Calculated properties

Formula	System	Functional	Length of the new C-O bond in the product [Å]
diamond(111), with one H on each top C atom	etch step (*C)3CH + H2O(g) + H2O(g) → (*C)3C(OH) + H2(g) + H2O(g) (H2O replacing H, with a second H2O as the proton's relay), 0.88 nm² cell	r²SCAN+rVV10	1.44